We ran HSE on a sheet of ordered W0.5Mo0.5Se2 (+1.5% uniaxial strain along a shortest lattice vector) and found that its theoretical Eg (direct) is 2.064 eV.
When ZrHf3Si4 (space group Pmmm) is calculated with GGA-PBE, the theoretical Eg is 0.00 eV.
We ran r²SCAN on Al8Fe4Gd (space group #139) (-2.4% biaxial strain in the (001) plane, other dimensions held) and found that its theoretical Eg is 0.00 eV.
When SnPbO3 (space group Amm2) (-3.6% biaxial strain in the (001) plane, other dimensions held) is calculated with AM05, the mh* (harmonic average over directions) is 0.758 mₑ, the elastic strain energy is 38.44 meV atom⁻¹ and the mean in-plane normal stress in the tension-positive convention is -13.23 GPa.